Within r2SCAN, the (01-11) surface of BaGaSiH (P3m1) (remark: may be polar) is found to have a specific surface energy of 0.8 J m⁻².
the (0001) B$_{2}$BaHfO$_{6}$ surface (R$\bar{3}$c) was studied in r2SCAN, where its specific surface energy equals 0.7 J m⁻².
Within r2SCAN, the (010) MnO$_{32}$Sc$_{7}$V$_{8}$ surface (P1) is found to have a specific surface energy of 0.5 J m⁻².
Within r²SCAN+rVV10, the (010) potassium calcium bromide surface (Pnma) is found to have a specific surface energy of 0.3 J m⁻².
the (11$\bar{2}$) OsSi$_{24}$Ta$_{11}$ surface (C2) was studied in r2SCAN, where its specific surface energy equals 2.0 J m⁻².
the (01$\bar{1}$2) Mg$_{4}$Se$_{3}$Te surface (R$\bar{3}$m) was studied in r2SCAN, where its specific surface energy equals 0.5 J m⁻².
the (11$\bar{1}$) Cd$_{11}$CrHg$_{12}$O$_{24}$ surface (C2/m) was studied in r2SCAN, where its specific surface energy equals 0.6 J m⁻².
The (211) surface of MgPt3 (Pm-3m) was studied in r2SCAN, where its specific surface energy equals 1.9 J m⁻².
Within r²SCAN+rVV10, the (110) pyrochlore gadolinium hafnate surface is found to have a specific surface energy of 1.7 J m⁻².
The (001) surface of Sn5Se7 (C2/m) was studied in r2SCAN, where its specific surface energy equals 0.1 J m⁻².
Within r2SCAN, the (130) surface of Ta11RuSi24 (C2) is found to have a specific surface energy of 2.2 J m⁻².
the (121) In$_{2}$O$_{2}$Y$_{5}$ surface (Imma) was studied in r2SCAN, where its specific surface energy equals 1.0 J m⁻².
Within r2SCAN, the (10$\bar{1}$2) Fe$_{2}$Mn$_{3}$Si$_{3}$ surface (P6$_{3}$/mcm) is found to have a specific surface energy of 1.9 J m⁻².
The (100) surface of YAsS (Pnma) was studied in r2SCAN, where its specific surface energy equals 0.6 J m⁻².
The (100) surface of Co2SiO4 (Fd-3m) was studied in r2SCAN, where its specific surface energy equals 1.2 J m⁻².
Within r2SCAN, the (112) surface of Pb2TmSbO6 (C2/c) is found to have a specific surface energy of 1.1 J m⁻².
The (100) surface of PbGeS2 (P21/m) was studied in r²SCAN+rVV10, where its specific surface energy equals 0.2 J m⁻².
Within r2SCAN, the (112) surface of Th2Al (I4/mcm) is found to have a specific surface energy of 1.3 J m⁻².
the (211) Hf$_{2}$Sn surface (I4/mcm) was studied in r2SCAN, where its specific surface energy equals 1.6 J m⁻².
the (001) LaMnSi surface (P4/nmm) was studied in r2SCAN, where its specific surface energy equals 0.6 J m⁻².
the (121) Nb$_{6}$Si$_{5}$ surface (Ibam) was studied in r2SCAN, where its specific surface energy equals 2.1 J m⁻².
Within r2SCAN, the (201) surface of Fe5Sn (C2/m) is found to have a specific surface energy of 1.9 J m⁻².
The (110) surface of NaPrMo2O8 (I-4) was studied in r2SCAN, where its specific surface energy equals 0.9 J m⁻².
the (103) NSc$_{2}$Zr surface (Immm) was studied in r2SCAN, where its specific surface energy equals 1.4 J m⁻².
the (100) Cd$_{8}$FeHg$_{3}$Te$_{12}$ surface (P1) was studied in r²SCAN+rVV10 (remark: may be polar), where its specific surface energy equals 0.5 J m⁻².
the (11$\bar{1}$) Bi$_{12}$CoIn$_{3}$O$_{28}$ surface (C2) (without spin polarization) was studied in r2SCAN (remark: may be polar), where its specific surface energy equals 0.7 J m⁻².
the (0001) Cl$_{2}$La$_{2}$Sb surface (P$\bar{3}$m1) was studied in r²SCAN+rVV10, where its specific surface energy equals 0.2 J m⁻².
Within r²SCAN+rVV10, the (120) Hf$_{2}$Sb$_{3}$Sn surface (Pmn2$_{1}$) is found to have a specific surface energy of 1.1 J m⁻².
the (14$\bar{5}$0) Bi$_{6}$O$_{12}$V surface (R$\bar{3}$) was studied in r2SCAN (remark: perhaps lowered by a distortion), where its specific surface energy equals 0.2 J m⁻².
the (112) kesterite-type copper zinc silicon sulfide surface was studied in r2SCAN, where its specific surface energy equals 0.7 J m⁻².
Within r2SCAN, the (211) Nb$_{13}$Ta$_{3}$ surface (Amm2) is found to have a specific surface energy of 2.5 J m⁻².
the (221) Ag$_{2}$Pd$_{3}$S surface (P4$_{1}$32) was studied in r2SCAN, where its specific surface energy equals 1.0 J m⁻².